CaTiO3 (Pm-3m), on the lattice of SrTiO3 by DFT-PBEsol -> isotropic Poisson ratio (VRH) 0.240, polycrystalline longitudinal elastic wave velocity v$_l$ 8.745 km/s, S-wave velocity of the polycrystalline material 5.112 km/s, Debye temperature Θ$_D$ from the average sound velocity 740.8 K [measured: CaTiO3 (perovskite, Pnma): longitudinal speed of sound 8.84 km/s (isotropic aggregate); unstrained CaTiO3 (Pnma): Debye temperature 750 K; unstrained CaTiO3 (orthorhombic, Pnma): transverse speed of sound 5.07 km/s (polycrystal); unstrained CaTiO3 (perovskite, Pnma): Poisson's ratio 0.25]
cubic Cl$_6$Rb$_2$Ta (Fm$\bar{3}$m, #225) by DFT (r2SCAN) -> isotropic Poisson ratio (VRH) 0.275, polycrystalline longitudinal elastic wave velocity v$_l$ 2.621 km/s, S-wave velocity of the polycrystalline material 1.461 km/s, Debye temperature Θ$_D$ from the average sound velocity 158.9 K